Experiment gives bulk AlN (2H, P63mc) a band gap of 6.2 eV (direct).
Q: What does PBE0@PBE give for a (10-10)-oriented wurtzite AlN surface in P6_3mc, #186 (d_slab = 10.8 Å)?
A: The calculated Eg (direct) is 4.751 eV.

Q: What does PBE+D3(BJ) give for a two-dimensional (2D) nanosheet of As2O3 in Fdd2, #43 (layer count 1)?
A: The cleavage energy Ecl is 0.20 J/m².